Calculated properties

gaseous YCl3(py)⁺, doublet, cation of: trichloro(pyridine)yttrium
functional: ωB97X-D3(BJ)
net Hirshfeld charge on the Y atom: 0.84 e
lowest net atomic charge on Cl from Hirshfeld population analysis: -0.24 e
most positive Hirshfeld charge on a single Cl atom: -0.02 e
Hirshfeld partial charge on the C5H5N ligand: 0.44 e
net Hirshfeld spin population at the Y site: 0.01
minimum Cl atomic spin population (Hirshfeld): 0.00